{"compound": "lead(II) selenide (PbSe)", "space_group": "F4̄3m", "method": "rev-vdW-DF2", "relative energy (rocksalt phase = 0) [meV per atom]": 275.5}
{"compound": "CsCl-type rubidium bromide", "space_group": "Pm3̄m", "method": "DFT-PBE", "remark": "doubtful: it includes the strain energy of another functional's geometry", "relative energy (rocksalt phase = 0) [meV per atom]": 59.26}
{"compound": "MgO", "space_group": "Pm-3n", "method": "DFT (LDA)", "relative energy (rocksalt phase = 0) [meV per atom]": 232.7}
{"compound": "germanium monotelluride (GeTe)", "space_group": "P6₃mc", "method": "rVV10", "relative energy (rocksalt phase = 0) [meV per atom]": 131.0}
{"compound": "zincblende zirconium monocarbide", "space_group": "F4̄3m", "method": "DFT-PBE", "relative energy (rocksalt phase = 0) [meV per atom]": 616.9}
{"compound": "germanium(II) sulfide (GeS)", "space_group": "F4̄3m", "method": "rVV10", "relative energy (rocksalt phase = 0) [meV per atom]": 267.7}
{"compound": "B3 silver(I) chloride", "method": "GFN1-xTB (tight binding)", "relative energy (rocksalt phase = 0) [meV per atom]": -42.26}
{"compound": "GeSe", "space_group": "P63mc", "method": "revTPSS", "remark": "doubtful: it includes the strain energy of another functional's geometry", "relative energy (rocksalt phase = 0) [meV per atom]": 160.2}